Simulation summary

[PBE] NiCu3 (R-3m): lattice parameter along the a axis = 2.534 Å, c-axis length = 24.96 Å, calculated density = 8.947 g/cc, average nearest-neighbor distance = 2.523 Å, distance from copper to the closest atom in its first coordination shell = 2.519 Å, longest Cu bond length in the first coordination shell = 2.568 Å